Simulation summary

Compound & Case & Method & Remark & Result \\
\hline
bond scission in HCOOH* to give HCO* and OH* on Ru(0001) with a pre-existing CO adlayer of density 9.8 nm⁻² & cell cross-section 1.02 nm^2 & harmonic transition-state theory on RPBE//rev-vdW-DF2 & the barrier may be too high, as the path starts above the reactants' lowest state & decadic logarithm of the forward rate coefficient in s⁻¹ at 200 °C -4.2; decadic logarithm of the forward rate coefficient in s⁻¹ at 300 °C -1.4; decadic logarithm of the forward rate coefficient in s⁻¹ at 400 °C 0.6; log10 of the reverse rate coefficient in s⁻¹ per surface site at 300 °C, for unit coverages of the reacting species 3.3 \\
BCl₃* → BCl₂* + Cl* on Mo(110) & - & harmonic transition-state theory on rev-vdW-DF2 & this method missed its lab check on barriers & decadic logarithm of the forward rate coefficient in s⁻¹ at 200 °C 12.3; decadic logarithm of the forward rate coefficient in s⁻¹ at 300 °C 12.4; decadic logarithm of the forward rate coefficient in s⁻¹ at 400 °C 12.5; log10 of the reverse rate coefficient in s⁻¹ per surface site at 300 °C, for unit coverages of the reacting species 3.7; log10 γ at 300 °C, γ = reaction probability per gas-surface collision 0.0 \\